CaAg2S2 (space group P-3m1), neutral Ag vacancy, Ag-rich
functional: r²SCAN
ΔE_f: 0.65 eV

rubidium lead oxide (Rb2Pb2O3) (space group I213), neutral V_O defect, O-rich
functional: r²SCAN+rVV10
ΔE_f: 3.71 eV

tantalum vanadium carbide (TaV2C) (space group C2221), neutral Vac_C defect, C-rich
functional: r²SCAN
ΔE_f: 2.12 eV

GdMo5O8 (space group P21/c), neutral Mo vacancy, Mo-rich
functional: r²SCAN
ΔE_f: 2.00 eV

ScTa3N6 (space group P21/m), neutral N vacancy, N-rich
functional: r²SCAN
ΔE_f: 0.21 eV

orthorhombic calcium metatantalate, neutral V_Ta defect, Ta-rich
functional: r²SCAN
ΔE_f: 15.58 eV

magnesium titanium nitride (MgTi3N) (space group Pm-3m), neutral V_N defect, N-rich
functional: r²SCAN
ΔE_f: 4.82 eV

zirconium gallium carbide (Zr4GaC3) (space group P63/mmc), neutral V_Ga defect, Ga-rich
functional: r²SCAN
ΔE_f: 2.49 eV

CoPt8 intermetallic (space group I4/mmm), neutral V_Co defect, Co-rich
functional: r²SCAN
ΔE_f: 1.26 eV

calcium tantalum nitride (CaTaN2) (space group R-3m), neutral V_N defect, N-rich
functional: r²SCAN
ΔE_f: 3.82 eV

Mn2CoAl (space group F-43m), neutral Co vacancy, Co-rich
functional: r²SCAN
ΔE_f: 1.36 eV

HoPtGa intermetallic (space group Pnma), neutral V_Ho defect, Ho-rich
functional: r²SCAN
ΔE_f: 3.56 eV

DyPt2In intermetallic (space group P63/mmc), neutral V_In defect, In-rich
functional: r²SCAN
ΔE_f: 2.28 eV

manganese americium nitride (MnAm2N3) (space group Immm), neutral V_N defect, N-rich
functional: r²SCAN
ΔE_f: 1.55 eV

NiMgGe2O6 (space group R3), neutral V_O defect, O-rich
functional: r²SCAN+U
ΔE_f: 5.28 eV

potassium gold antimonide (K3Au3Sb2) (space group R-3m), neutral V_Au defect, Au-rich
functional: r²SCAN+rVV10
ΔE_f: 1.13 eV

BaZnC2O6 (space group R3), neutral V_O defect, O-rich
functional: r²SCAN
ΔE_f: 4.29 eV

cesium tantalum nickel sulfide (Cs2TaNiS4) (space group C2/c), neutral V_Ta defect, Ta-rich
functional: r²SCAN+rVV10
ΔE_f: 5.49 eV

lanthanum orthoantimonate (space group P21/c), neutral V_Sb defect, Sb-rich
functional: r²SCAN+rVV10
ΔE_f: 9.91 eV

NiSnB2O6 (space group R-3), neutral V_O defect, O-rich
functional: r²SCAN
ΔE_f: 5.55 eV

silver cadmium indium sulfide (AgCdInS3) (space group Cm), neutral V_Ag defect, Ag-rich
functional: r²SCAN+rVV10
ΔE_f: 0.88 eV

scandium manganese germanide (ScMnGe) (space group Pnma), neutral V_Mn defect, Mn-rich
functional: r²SCAN
ΔE_f: 1.28 eV

FeCrTeO6 (space group P42nm), neutral Te vacancy, Te-rich
functional: r²SCAN+U
ΔE_f: 8.31 eV

SnCdAg2Te2Se2 (space group C2), neutral V_Te defect, Te-rich
functional: r²SCAN+rVV10
ΔE_f: 1.52 eV

BiCuTe2 (space group Pnma), neutral Te vacancy, Te-rich
functional: r²SCAN+rVV10
ΔE_f: 2.03 eV

BiMnO5As (space group P-1), neutral V_O defect, O-rich
functional: r²SCAN
ΔE_f: 2.50 eV

InSiSe3 (space group P-31m), neutral V_Se defect, Se-rich
functional: r²SCAN+rVV10
ΔE_f: 2.50 eV

GaTi3C2 MAX phase, neutral V_Ga defect, Ga-rich
functional: r²SCAN
ΔE_f: 2.70 eV

Gd2Pd2In intermetallic (space group P4/mbm), neutral V_Pd defect, Pd-rich
functional: r²SCAN
ΔE_f: 1.63 eV

yttrium tantalum nitride (YTa2N4) (space group Cmcm), neutral V_N defect, N-rich
functional: r²SCAN
ΔE_f: 3.28 eV

WRu2 intermetallic (space group I41/amd), neutral V_W defect, W-rich
functional: r²SCAN
ΔE_f: 2.95 eV

magnesium vanadium oxide (MgV4O10) (space group P-1), neutral Vac_V defect, V-rich
functional: r²SCAN+U
ΔE_f: 6.36 eV